- SbI3Cl8 (P-1): MS2 mean electron mass 2.13 m_e
- Li2SrGeS3Se (Cm): WC mean electron mass 0.40 m_e